Simulation summary

| Compound | Space group | System | Functional | Density of states within about 0.4 eV of the Fermi level [states/eV per atom] |
|---|---|---|---|---|
| Ni9TiSi2 | P4/mmm, tetragonal | neutral missing titanium atom, 48-atom simulation cell | DFT (LDA) | 0.831 |
| CuCo3TaTi | R3m, rhombohedral | tungsten atom occupying a titanium lattice site, 1/4 substitution | optB86b-vdW | 1.327 |